First-principles data

| formula | symmetry | functional | c44 [GPa] | ν (Hill average) | vL (polycrystal) [km/s] | isotropic aggregate VS [km/s] | Debye temperature (elastic) [K] |
|---|---|---|---|---|---|---|---|
| BeHg3Te4 | I-42m | PET-OMAD-S (machine-learned potential) | 22.17 | 0.350 | 2.966 | 1.425 | 152.1 |
| InScAu2Si2 | P-6m2, hexagonal | PET-OMAD-S (machine-learned potential) | 37.30 | 0.295 | 4.156 | 2.241 | 284.4 |